Simulation summary

NiAs-type CuSn ((10-11) surface orientation, in-plane transport direction orthogonal to [-12-10], no grain boundaries, purely diffuse surface scattering) was studied in r2SCAN + a Boltzmann size-effect model (remark: not checked against measurements; its bulk resistivity comes from a calculation that missed its lab check), where its 295 K resistivity of a 5 nm-thick film equals 15.5 μΩ-cm, its 295 K resistivity of a 10 nm-thick film equals 10.9 μΩ-cm and its 295 K resistivity of a 20 nm-thick film equals 8.53 μΩ-cm. OsSi (space group Pm-3m) ((111) top surface, current in that plane and perpendicular to [10-1], single crystal with fully diffuse surfaces) was studied in r2SCAN + a Boltzmann size-effect model (remark: not checked against measurements; its bulk resistivity comes from a calculation that missed its lab check), where its 295 K resistivity of a 5 nm-thick film equals 22.5 μΩ-cm, its 295 K resistivity of a 10 nm-thick film equals 14.5 μΩ-cm and its 295 K resistivity of a 20 nm-thick film equals 9.92 μΩ-cm. B27 titanium monosilicide ((110) surface orientation, in-plane transport direction orthogonal to [001], no grain boundaries, purely diffuse surface scattering) was studied in r2SCAN + a Boltzmann size-effect model (remark: not checked against measurements; its bulk resistivity comes from a calculation that missed its lab check), where its 295 K resistivity of a 5 nm-thick film equals 48.7 μΩ-cm, its 295 K resistivity of a 10 nm-thick film equals 35.3 μΩ-cm and its 295 K resistivity of a 20 nm-thick film equals 28.0 μΩ-cm. Within r2SCAN + a Boltzmann size-effect model, Nb2AlC MAX phase (space group P63/mmc) ((11-20) top surface, current along [1-100], single crystal with fully diffuse surfaces) (remark: not checked against measurements; its bulk resistivity comes from a calculation that missed its lab check) is found to have a 295 K resistivity of a 5 nm-thick film of 23.9 μΩ-cm, a 295 K resistivity of a 10 nm-thick film of 17.9 μΩ-cm and a 295 K resistivity of a 20 nm-thick film of 14.7 μΩ-cm. Within r2SCAN + a Boltzmann size-effect model, Ta₂Be intermetallic (space group I4/mcm) ((111) surface orientation, in-plane transport direction orthogonal to [10-1], no grain boundaries, purely diffuse surface scattering) (remark: not checked against measurements; its bulk resistivity comes from a calculation that missed its lab check) is found to have a 295 K resistivity of a 5 nm-thick film of 48.3 μΩ-cm, a 295 K resistivity of a 10 nm-thick film of 40.7 μΩ-cm and a 295 K resistivity of a 20 nm-thick film of 37.0 μΩ-cm. Within r2SCAN + a Boltzmann size-effect model, fcc iridium (single-crystalline, (001) top surface, I ∥ [110], specularity parameter p = 0 at all surfaces) is found to have a 295 K resistivity of a 5 nm-thick film of 8.36 μΩ-cm, a 295 K resistivity of a 10 nm-thick film of 6.59 μΩ-cm and a 295 K resistivity of a 20 nm-thick film of 5.60 μΩ-cm. Within r2SCAN + SOC + a Boltzmann size-effect model, the rhenium nitride Re₃N (space group P-6m2) (single-crystalline, specularity parameter p = 0, average over crystal orientations) (remark: not checked against measurements; its bulk resistivity comes from a calculation that missed its lab check) is found to have a 295 K resistivity of a 5 nm-thick film of 25.0 μΩ-cm, a 295 K resistivity of a 10 nm-thick film of 20.3 μΩ-cm, a 295 K resistivity of a 20 nm-thick film of 17.9 μΩ-cm and a 295 K resistivity of a 50 nm-thick film of 16.5 μΩ-cm. Within r2SCAN + a Boltzmann size-effect model, fluorite-type nickel disilicide ((001) surface orientation, in-plane transport direction orthogonal to [110], no grain boundaries, purely diffuse surface scattering) (remark: not checked against measurements; its bulk resistivity comes from a calculation that missed its lab check) is found to have a 295 K resistivity of a 5 nm-thick film of 21.9 μΩ-cm, a 295 K resistivity of a 10 nm-thick film of 17.2 μΩ-cm and a 295 K resistivity of a 20 nm-thick film of 14.4 μΩ-cm.